formula	method	d(O_ads–Nb_surf), shortest [Å]	d(Si_ads–Nb_surf), shortest [Å]	shortest silicon-silicon bond from adsorbate to surface [Å]	d_C–H of the adsorbed species [Å]	d_C–O of the adsorbed species [Å]	d_O–Si of the adsorbed species [Å]
SiClOCH3 adspecies on the Si termination of NbSi2(10-12)	rev-vdW-DF2	2.47	2.47	2.54	1.10	1.45	1.70